According to transition-state theory on optB88-vdW//r2SCAN+rVV10 (no better than guessing on published processes), the initial uptake of TaCl5 with no inhibitor on clean Cu(111) vs. SiOCH modelled as methylated a-SiO2 with 2.8 Si-CH3/nm² and 1.4 OH/nm² (precursor at 10 Pa) (remark: r2SCAN+rVV10 missed its lab check on sticking probabilities; first steps on ideal surfaces, not a film's selectivity; one patch of a glass that a learned potential made; the limits are for a further step that takes 1 s or no time; the slab may have a lower form; this approach missed its lab check on selectivity) has a lower limit of log10 of the uptake-rate ratio Cu(111)/SiOCH at 250 °C of -4.2, a lower limit of log10 of the uptake-rate ratio Cu(111)/SiOCH at 400 °C of -6.0, a lower limit of log10 of the uptake-rate ratio Cu(111)/SiOCH at 550 °C of -7.1, a log10(uptake rate on Cu(111) / uptake rate on SiOCH) at 250 °C, upper limit of 0.6, a log10(uptake rate on Cu(111) / uptake rate on SiOCH) at 400 °C, upper limit of 1.3 and a log10(uptake rate on Cu(111) / uptake rate on SiOCH) at 550 °C, upper limit of 1.6.